When niobium tungsten sulfide (NbWS<sub>4</sub>) [No. 8] (+3.6% [001]/[010] shear strain) is calculated with PBE+D3(BJ), the mean NN distance is 2.411 angstrom, the shortest S–X distance (X in the first shell) is 2.406 angstrom and the maximum first-shell bond length around sulfur is 2.464 angstrom.